Simulation summary

compound	space group	system	functional	remark	result	experimental value
orthorhombic TiZrHf2O8	Cmm2, no. 35	-	PET-OMAD-S (machine-learned potential)	-	average volume per atom 11.9 Å^3/atom	-
Cu2CdSnTe4	I-42m	+2.25% uniaxial strain along [100], other dimensions held	GGA-PBEsol	-	lowest optical phonon frequency at Γ (imaginary shown as negative) 43.81 1/cm	-
AlGaAsSb	R3m	-	GGA-PBEsol	without LO-TO splitting	highest phonon wavenumber at q = 0 (without LO–TO splitting) 354 1/cm	-
rhombohedral AuK4RbP2	R-3m, no. 166	-	HSE	-	average volume per atom 31.1 Å^3/atom	-
monoclinic PbHgAg2STe3	Cm, no. 8	-	r²SCAN+rVV10	-	calculated E_gap 0.00 eV	-
TaIrCo4	F-43m	-	GGA-PBEsol	-	average volume per atom 11.9 Å^3/atom	-
tetragonal Ag4Au	I4/m, no. 87	P = 2.5 GPa	r²SCAN+SOC	-	density of states within about 0.2 eV of the Fermi energy 0.249 states/eV per atom	-
hexagonal molybdic oxide	P63, no. 173	biaxially strained by +1.2% in the (10-10) plane	HLE16	-	mean clamped-ion dielectric constant 5.602; direction-averaged n(0) 2.367	unstrained MoO3 (Pnma): electronic permittivity = 5.7, refractive index = 2.3
InGa3N4	Pm	-	DFT-LDA	doubtful: it includes the strain energy of another functional's geometry	ΔE_f -0.61 eV per atom	-
orthorhombic B4PAs2Sb	Pmm2, no. 25	-	GGA-PBEsol	doubtful	mean clamped-ion dielectric constant 10.41; direction-averaged n(0) 3.226	-
cubic InCu4Sc	F-43m, no. 216	[001] axis strained by +2.4%, remaining dimensions unchanged	WC	-	calculated E_gap 0.00 eV	-
Zn3S2Te	I-4m2	-	Stillinger-Weber (force field)	-	compression modulus 90 GPa	-